DFT results

[G₀W₀@r2SCAN] monoclinic perovskite BiScO3: calculated G0W0 band gap = 4.18 eV
[DFT (r2SCAN)] BiAsS3 (space group Pna2_1, No. 33): density = 4.81 g/cm3, energy relative to competing phases = 43 meV/atom, atomization energy per atom = 3.04 eV/atom